Calculated properties

PBEsol predicts that the band of the bend of OH bonded to Hf and Si (one mode per cell) at the reacting site after the step Ga-O-H* + HfCl4 → Ga-O-HfCl3* + HCl (earlier: GaMe3 binds at O-H and loses Me as CH4, then H2O replaces the grafted group's Me with OH, releasing CH4 (twice)) on α-cristobalite SiO2(101) with 4.9 single silanols per nm² (1.6 nm² cell) (remark: not checked against measurements; another conformer than in r2SCAN+rVV10; the product may have lower forms; rough, from few k-points) has an infrared intensity per cell, sum of the two in-plane polarizations of 210 km/mol.